With transition-state theory on optB88-vdW//r²SCAN+rVV10, we obtain for the reaction O-H* + Ru(EtCp)2 → O-Ru(EtCp)* + EtCpH (Ru(EtCp)2 = bis(ethylcyclopentadienyl)ruthenium) at a full inhibitor layer of 3-hexyne (bound by hexyne + H* → C6H11*; 2.5 per nm²) on non-crystalline HfO2 with 6.7 surface OH groups per square nanometer (cell footprint 1.19 nm², gas pressure set to 10 Pa) (remark: not checked against measurements; from a constrained structure, not a true saddle; one patch of a glass that a learned potential made; with estimated vibrations) a log10 of the net rate per site in s⁻¹ at 150 °C, ignoring competing reactions of -21.4, a log10 of the net rate per site in s⁻¹ at 250 °C, ignoring competing reactions of -17.6 and a log10 of the net rate per site in s⁻¹ at 350 °C, ignoring competing reactions of -15.1.
With transition-state theory on r²SCAN+rVV10, we obtain for the reaction MoO2Cl2 → MoO2Cl* + Cl* at a full inhibitor layer of bis(dimethylamino)dimethylsilane (bound by SiMe2(NMe2)2 → SiC6H17N2* + ½ H2; 1.9 per nm²) on bare Ru(0001) (1.57 nm² cell, gas at 10 Pa) (remark: not checked against measurements; from a constrained structure, not a true saddle; the adsorbed precursor is ionized, so this holds only at about one per cell; the inhibitors move aside, over an unknown barrier; the top may be a constrained point on the way into the layer; with estimated vibrations) a log10 of the net rate per site in s⁻¹ at 250 °C, ignoring competing reactions of 4.2, a log10 of the net rate per site in s⁻¹ at 400 °C, ignoring competing reactions of 3.9 and a log10 of the net rate per site in s⁻¹ at 550 °C, ignoring competing reactions of 3.3.
Calculations on the reaction OMe* + SiMe3(NMe2) → NMe2* + SiMe3(OMe) (SiMe3(NMe2) = (dimethylamino)trimethylsilane) on α-cristobalite SiO2(101) with a surface OCH3 density of 4.9 nm⁻² (cell footprint 1.63 nm², gas pressure set to 10 Pa) with transition-state theory on ωB97M-V//r²SCAN+rVV10 (remark: r2SCAN+rVV10 missed its lab check on sticking probabilities; a lower, reacted state exists) yield a log10 of the net rate per site in s⁻¹ at 150 °C, ignoring competing reactions of -19.2, a log10 of the net rate per site in s⁻¹ at 250 °C, ignoring competing reactions of -16.5, a log10 of the net rate per site in s⁻¹ at 350 °C, ignoring competing reactions of -14.6 and a log10 of the net rate per site in s⁻¹ at 450 °C, ignoring competing reactions of -13.2.
With transition-state theory on optB88-vdW//r²SCAN+rVV10, we obtain for the reaction OH* + Hacac → acac* + H2O (Hacac = acetylacetone (enol)) on non-crystalline Ta2O5 with 4.7 surface OH groups per square nanometer (cell footprint 1.27 nm², gas pressure set to 10 Pa) (remark: r2SCAN+rVV10 missed its lab check on sticking probabilities; one patch of a glass that a learned potential made; the slab has a lower form) a log10 of the net rate per site in s⁻¹ at 150 °C, ignoring competing reactions of 4.4, a log10 of the net rate per site in s⁻¹ at 250 °C, ignoring competing reactions of 4.4, a log10 of the net rate per site in s⁻¹ at 350 °C, ignoring competing reactions of 4.3 and a log10 of the net rate per site in s⁻¹ at 450 °C, ignoring competing reactions of 4.3.
Calculations on the reaction Cl* + BuSH → SBu* + HCl (BuSH = butanethiol) on Cu(100), with half a layer of Cl in fourfold hollows (c(2×2)) (cell footprint 1.01 nm², gas pressure set to 10 Pa) with transition-state theory on rev-vdW-DF2//r²SCAN+rVV10 (remark: this method missed its lab check on sticking probabilities) yield a log10 of the net rate per site in s⁻¹ at 150 °C, ignoring competing reactions of -10.7, a log10 of the net rate per site in s⁻¹ at 250 °C, ignoring competing reactions of -8.9, a log10 of the net rate per site in s⁻¹ at 350 °C, ignoring competing reactions of -7.7 and a log10 of the net rate per site in s⁻¹ at 450 °C, ignoring competing reactions of -6.7.
Calculations on the reaction Mo(cht)(CO)3 → Mo(cht)(CO)2* + CO (Mo(cht)(CO)3 = tricarbonyl(cycloheptatriene)molybdenum) at a full inhibitor layer of (dimethylamino)trimethylsilane (bound by SiMe3(NMe2) + H* → SiC3H9* + C2H7N; 2.7 per nm²), less one molecule per cell, on non-crystalline Al2O3 with 7.2 surface OH groups per square nanometer (cell footprint 1.11 nm², gas pressure set to 10 Pa) with transition-state theory on r²SCAN+rVV10 (remark: not checked against measurements; an unconfirmed saddle; one patch of a glass that a learned potential made; the slab has a lower form; with estimated vibrations) yield a log10 of the net rate per site in s⁻¹ at 150 °C, ignoring competing reactions of -10.4, a log10 of the net rate per site in s⁻¹ at 250 °C, ignoring competing reactions of -8.9 and a log10 of the net rate per site in s⁻¹ at 350 °C, ignoring competing reactions of -8.0.
Calculations on the reaction [C4H10O3P]H* + Hf(NMe2)4 → [C4H10O3P]Hf(NMe2)3* + HNMe2 (Hf(NMe2)4 = tetrakis(dimethylamido)hafnium) at a full inhibitor layer of butylphosphonic acid (bound by BuPO3H2 + OH* → PC4H10O3* + H2O; 3.4 per nm²), less one molecule per cell, on non-crystalline TiO2 with 4.1 surface OH groups per square nanometer (cell footprint 1.46 nm², gas pressure set to 10 Pa) with transition-state theory on rev-vdW-DF2//r²SCAN+rVV10 (remark: not checked against measurements; an upper limit; one patch of a glass that a learned potential made; the reference layer relaxed to a lower form; with estimated vibrations) yield a log10 of the net rate per site in s⁻¹ at 150 °C, ignoring competing reactions of 4.1, a log10 of the net rate per site in s⁻¹ at 250 °C, ignoring competing reactions of 4.1 and a log10 of the net rate per site in s⁻¹ at 350 °C, ignoring competing reactions of 4.0.
Calculations on the reaction O-H* + Ru(C6H6)(chd) → O-Ru(C6H6)(chd·H)* (Ru(C6H6)(chd) = (benzene)(1,3-cyclohexadiene)ruthenium) on W native oxide, modeled as a-WO3 with 4.1 OH/nm² (cell footprint 1.46 nm², gas pressure set to 10 Pa) with transition-state theory on r²SCAN+rVV10 (remark: this method missed its lab check on sticking probabilities; a lower path may exist; one patch of a glass that a learned potential made; the product can fall back, so it assumes a further step that takes 1 s; the saddle may be that of another motion) yield a log10 of the net rate per site in s⁻¹ at 150 °C, ignoring competing reactions of -2.2, a log10 of the net rate per site in s⁻¹ at 250 °C, ignoring competing reactions of -4.7, a log10 of the net rate per site in s⁻¹ at 350 °C, ignoring competing reactions of -6.4 and a log10 of the net rate per site in s⁻¹ at 450 °C, ignoring competing reactions of -7.7.
With transition-state theory on r²SCAN+rVV10, we obtain for the reaction MoOF3* + H2 → MoHF3(OH)* on amorphous Si3N4 with 4.3 NH2 and 4.3 NH per nm², carrying the product of N-H* + MoOF4 → N-MoOF3* + HF (1.16 nm² cell, gas at 10 Pa) (remark: not checked against measurements; its edge-sharing tetrahedra may be unusually reactive; one patch of a glass that a learned potential made; the product can fall back, so it assumes a further step that takes 1 s; the slab has a lower form; with estimated vibrations) a log10 of the net rate per site in s⁻¹ at 150 °C, ignoring competing reactions of -26.4, a log10 of the net rate per site in s⁻¹ at 250 °C, ignoring competing reactions of -23.3, a log10 of the net rate per site in s⁻¹ at 350 °C, ignoring competing reactions of -21.2 and a log10 of the net rate per site in s⁻¹ at 450 °C, ignoring competing reactions of -19.7.
With transition-state theory on optB88-vdW//r²SCAN+rVV10, we obtain for the reaction Si-H* + SiMe3(NMe2) → Si-SiMe3* + HNMe2 (SiMe3(NMe2) = (dimethylamino)trimethylsilane) on H-terminated Si0.5Ge0.5(100)-(2×1) (one H per dimer atom) (cell footprint 1.22 nm², gas pressure set to 10 Pa) (remark: r2SCAN+rVV10 missed its lab check on sticking probabilities; one random arrangement of the alloy; with estimated vibrations) a log10 of the net rate per site in s⁻¹ at 150 °C, ignoring competing reactions of -11.3, a log10 of the net rate per site in s⁻¹ at 250 °C, ignoring competing reactions of -9.5, a log10 of the net rate per site in s⁻¹ at 350 °C, ignoring competing reactions of -8.3 and a log10 of the net rate per site in s⁻¹ at 450 °C, ignoring competing reactions of -7.3.
With transition-state theory on rev-vdW-DF2//r²SCAN+rVV10, we obtain for the reaction Mo(CO)6 → Mo(CO)5* + CO* at a full inhibitor layer of bis(dimethylamino)dimethylsilane (bound by SiMe2(NMe2)2 → SiC4H12N* + C2H6N*; 1.3 per nm²), less one molecule per cell, on clean W(110) (cell footprint 1.48 nm², gas pressure set to 10 Pa) (remark: not checked against measurements; an unconfirmed saddle; with estimated vibrations) a log10 of the net rate per site in s⁻¹ at 150 °C, ignoring competing reactions of 4.2, a log10 of the net rate per site in s⁻¹ at 250 °C, ignoring competing reactions of 4.0 and a log10 of the net rate per site in s⁻¹ at 350 °C, ignoring competing reactions of 3.6.
With transition-state theory on rev-vdW-DF2//r²SCAN+rVV10, we obtain for the reaction H2 → H* + H* (on the surface's metal atoms) on O-precovered Mo(110) (θ = 0.5 ML, threefold hollows, 2×1 structure) (cell footprint 1.12 nm², gas pressure set to 10 Pa) (remark: r2SCAN+rVV10 missed its lab check on barriers; assumes that the H is carried off) a log10 of the net rate per site in s⁻¹ at 150 °C, ignoring competing reactions of 2.7, a log10 of the net rate per site in s⁻¹ at 250 °C, ignoring competing reactions of 2.7, a log10 of the net rate per site in s⁻¹ at 350 °C, ignoring competing reactions of 2.7 and a log10 of the net rate per site in s⁻¹ at 450 °C, ignoring competing reactions of 2.7.
With transition-state theory on optB88-vdW//r²SCAN+rVV10, we obtain for the reaction MoCl5 → MoCl4* + Cl* at a full inhibitor layer of 1-hexyne (bound by BuCCH → C6H9* + ½ H2; 5.6 per nm²), less one molecule per cell, on pristine TiN(100) (cell footprint 1.78 nm², gas pressure set to 10 Pa) (remark: not checked against measurements; from a constrained structure, not a true saddle; other bonds change too; the adsorbed precursor is ionized, so this holds only at about one per cell; the inhibitors move aside, over an unknown barrier; the top may be a constrained point on the way into the layer; with estimated vibrations) a log10 of the net rate per site in s⁻¹ at 250 °C, ignoring competing reactions of 4.1, a log10 of the net rate per site in s⁻¹ at 400 °C, ignoring competing reactions of 4.1 and a log10 of the net rate per site in s⁻¹ at 550 °C, ignoring competing reactions of 3.9.
With transition-state theory on r²SCAN+rVV10, we obtain for the reaction N-H* + MoF6 → N-MoF5* + HF on (3 NH2 + 1 NH3) per 4 top Al atoms on AlN(0001) (cell footprint 1.00 nm², gas pressure set to 10 Pa) (remark: this method missed its lab check on sticking probabilities; a lower path may exist; a proton moves first, over the path's highest saddle; includes a surface proton's move; other bonds change too; the polar slab has an unscreened field) a log10 of the net rate per site in s⁻¹ at 150 °C, ignoring competing reactions of -0.1, a log10 of the net rate per site in s⁻¹ at 250 °C, ignoring competing reactions of -0.3, a log10 of the net rate per site in s⁻¹ at 350 °C, ignoring competing reactions of -0.3 and a log10 of the net rate per site in s⁻¹ at 450 °C, ignoring competing reactions of -0.4.